Calculated properties

| compound | symmetry | system | method | remark | result |
|---|---|---|---|---|---|
| BNbO<sub>4</sub> | I4<sub>1</sub>/amd | +1.5% shear strain between [110] and [001] | rSCAN | - | calculated energy band gap 2.94 eV |
| scandium aluminate | Cm | - | SevenNet-l3i5 (machine-learned potential) | - | E<sub>f</sub> -3.14 eV/atom |
| Hf<sub>2</sub>VCN<sub>2</sub> | Immm | - | DFT (LDA) | doubtful | average DOS within approximately ±0.2 eV of the Fermi level 0.454 states/eV per atom |
| intermetallic TiIrCo<sub>2</sub> | P4/mmm | - | DFT-r2SCAN | - | lowest Γ-point phonon frequency excluding acoustic modes (imaginary reported as negative) 167.3 cm^-1 |